First-principles data

[r²SCAN] Nb2Pd8As (Immm): minimum palladium–arsenic bond distance d_min = 2.36 angstrom, Pd–Pd nearest-neighbor distance = 2.68 angstrom, minimum niobium–palladium bond distance d_min = 2.75 angstrom